When trigonal Te [P3121] (+1.5% uniaxial strain along [11-20], other dimensions held) is calculated with LDA, the strain energy E$_s$ is 1.273 meV atom⁻¹ and the uniaxial tensile stress (negative in compression) is 0.818 GPa.
We ran GGA-PBEsol on In2NAs [P-4m2] and found that its volume is 21 Å³ per atom.
When Mn$_3$NiCu$_2$Al$_6$ [No. 10] (at 3 GPa) is calculated with GGA-PBE, the net magnetization is 0.5 μ_B/atom.
When HfZrTiN$_3$ [No. 156] is calculated with GGA-PBE (remark: doubtful: it includes the strain energy of another functional's geometry), the E$_{form}$ is -1.9 eV per atom.
When zinc blende AlAs (+2.4% strain along the [001] axis, no transverse cell relaxation) is calculated with GFN1-xTB (tight binding), the strain energy E$_s$ is 3.453 meV atom⁻¹ and the uniaxial tensile stress (negative in compression) is 2.099 GPa.
We ran LDA on VSeTe [P-6m2] and found that its density of states within about 0.2 eV of the Fermi energy is 0.784 states/eV per atom, its electron spin polarization in an energy window around E$_F$ is -22.41 % and its largest local magnetic moment (spin contribution) is 0.659 Bohr magnetons.
When HgInGaSe$_4$ [No. 39] is calculated with GGA-PBEsol, the largest Se–ligand distance in the first coordination shell is 2.687 Å.
When Co3Ni5Si3Ge [Pm] is calculated with LDA, the volume is 10 Å³ per atom.
When TaPF [No. 156] is calculated with rev-vdW-DF2, the volume is 17 Å³ per atom.
We ran GGA-PBE on CoAlO$_3$ [No. 148] (at 9 GPa) and found that its electron effective mass m* is 1.79 mₑ.
We ran PET-OMat-S (machine-learned potential) on IrCo$_2$Ag [No. 123] and found that its softest optical mode frequency at q = 0 (negative if unstable) is 89.73 cm^-1.
When CaMg$_2$Bi$_2$ [No. 164] is calculated with GGA-PBE, the second-order elastic constant C$_{33}$ is 59.62 GPa, the second-order elastic constant C$_{44}$ is 23.24 GPa, the Poisson's ratio (Voigt–Reuss–Hill average) is 0.238, the polycrystalline longitudinal elastic wave velocity v$_l$ is 3.447 km s⁻¹, the polycrystalline transverse sound velocity is 2.020 km s⁻¹ and the Debye temperature from elastic constants is 213.1 K.